First-principles data

When rhombohedral Al2 B5 N7 (space group R3m, No. 160) is calculated with r²SCAN, the lattice constant a is 2.721 Å and the lattice constant c is 46.86 Å.

When trigonal intermetallic BaMgZn2Ga2 (space group P-3m1, No. 164) is calculated with r²SCAN, the lattice constant a is 4.401 Å, the lattice constant c is 7.908 Å, the density is 5.405 g/cm³, the mean distance to the nearest neighbour is 2.763 Å and the shortest distance between two atoms is 2.546 Å.

We ran r²SCAN on an Al dopant on a Mg site (next to 4 Ag and 2 Mg) in monoclinic intermetallic Sr2Mg3Ag2 (space group C2/m, No. 12) (substitution level 1/12) and found that its lattice constant a is 11.53 Å, its lattice constant b is 4.568 Å, its lattice constant c is 8.084 Å, its mean distance from the doped site to its 6 nearest neighbours is 2.847 Å and its change in volume per atom is -1.171 %.

When a C dopant on a P site (next to 3 Al and 1 In) in orthorhombic Al3 As1 In1 P3 (space group Amm2, No. 38) (substitution level 1/12) is calculated with r²SCAN, the lattice constant a is 3.875 Å, the lattice constant b is 7.938 Å, the lattice constant c is 11.23 Å, the mean distance from the doped site to its 4 nearest neighbours is 2.056 Å and the change in volume per atom is -3.311 %.

We ran r²SCAN on Mn substituting for Ni (6-fold site) in BaCaNi4Ge2 (space group P-6m2) (1 in 16) and found that its lattice constant a is 4.112 Å, its lattice constant c is 10.50 Å, its mean distance from the doped site to its 6 nearest neighbours is 2.479 Å and its change in volume per atom is 1.326 %.

We ran r²SCAN on a Cu dopant on a Ni site in tetragonal intermetallic Ti2Ni2Al (space group P4/mbm, No. 127) (substitution level 1/12) and found that its lattice constant a is 6.738 Å, its lattice constant c is 3.052 Å, its mean distance from the doped site to its 9 nearest neighbours is 2.576 Å and its change in volume per atom is 0.498 %.

We ran HSE06 on monoclinic Be2ZnTe3 (beryllium zinc telluride) (space group Cc, No. 9) and found that its lattice constant a is 7.095 Å, its lattice constant b is 12.32 Å, its lattice constant c is 7.083 Å, its density is 5.296 g/cm³, its mean distance to the nearest neighbour is 2.470 Å and its β of the conventional cell is 109.2 °.

We ran r²SCAN on a two-dimensional (2D) nanosheet of Cu1 Ge1 O3 and found that its lattice constant a is 2.929 Å, its lattice constant b is 11.08 Å and its height between the outermost atoms is 6.268 Å.